{"compound": "pair of neutral Pd and Hg atoms in vacuum", "system": "lowest electronic state found, spin-unrestricted", "method": "scalar-relativistic r2SCAN", "expectation value of S² (0.4 Å apart)": 2.01, "expectation value of S² (0.45 Å apart)": 2.00, "expectation value of S² (0.5 Å apart)": 1.00, "expectation value of S² (0.6 Å apart)": 0.00, "expectation value of S² (0.7 Å apart)": 0.00, "expectation value of S² (0.8 Å apart)": 0.00}
{"compound": "pair of neutral Co and Lu atoms in vacuum", "system": "lowest electronic state found, spin-unrestricted", "method": "scalar-relativistic r2SCAN", "expectation value of S² (0.3 Å apart)": 1.43, "expectation value of S² (0.35 Å apart)": 6.01, "expectation value of S² (0.4 Å apart)": 6.01, "expectation value of S² (0.45 Å apart)": 2.04, "expectation value of S² (0.5 Å apart)": 2.01, "expectation value of S² (0.6 Å apart)": 2.02}
{"compound": "pair of neutral B and In atoms in vacuum", "system": "lowest electronic state found, spin-unrestricted", "method": "scalar-relativistic r2SCAN", "expectation value of S² (1.5 Å apart)": 2.01, "expectation value of S² (1.6 Å apart)": 2.07, "expectation value of S² (1.8 Å apart)": 2.16, "expectation value of S² (2 Å apart)": 2.12}
{"compound": "pair of neutral He and Ga atoms in vacuum", "system": "lowest electronic state found, spin-unrestricted", "method": "scalar-relativistic r2SCAN", "expectation value of S² (0.7 Å apart)": 0.76, "expectation value of S² (0.8 Å apart)": 0.76, "expectation value of S² (0.9 Å apart)": 0.76, "expectation value of S² (1 Å apart)": 0.76, "expectation value of S² (1.1 Å apart)": 0.76, "expectation value of S² (1.2 Å apart)": 0.76}
{"compound": "pair of neutral H and Ag atoms in vacuum", "system": "lowest electronic state found, spin-unrestricted", "method": "scalar-relativistic r2SCAN", "expectation value of S² (0.05 Å apart)": 0.00, "expectation value of S² (0.07 Å apart)": 0.00, "expectation value of S² (0.1 Å apart)": 0.00, "expectation value of S² (0.125 Å apart)": 0.00, "expectation value of S² (0.15 Å apart)": 0.00, "expectation value of S² (0.2 Å apart)": 0.00}
{"compound": "pair of neutral Kr and Hf atoms in vacuum", "system": "lowest electronic state found, spin-unrestricted", "method": "scalar-relativistic r2SCAN", "expectation value of S² (0.35 Å apart)": 0.00, "expectation value of S² (0.4 Å apart)": 0.00, "expectation value of S² (0.45 Å apart)": 2.01, "expectation value of S² (0.5 Å apart)": 0.07, "expectation value of S² (0.6 Å apart)": 0.00, "expectation value of S² (0.7 Å apart)": 0.00}
{"compound": "pair of neutral Y and La atoms in vacuum", "system": "lowest electronic state found, spin-unrestricted", "method": "scalar-relativistic r2SCAN", "expectation value of S² (0.8 Å apart)": 2.01, "expectation value of S² (0.9 Å apart)": 2.02, "expectation value of S² (1 Å apart)": 2.01, "expectation value of S² (1.1 Å apart)": 2.05, "expectation value of S² (1.2 Å apart)": 2.03, "expectation value of S² (1.3 Å apart)": 6.01}
{"compound": "an isolated pair of neutral Mo and I atoms", "system": "lowest electronic state found, spin-unrestricted", "method": "scalar-relativistic r2SCAN", "expectation value of S² (2.4 Å apart)": 8.78}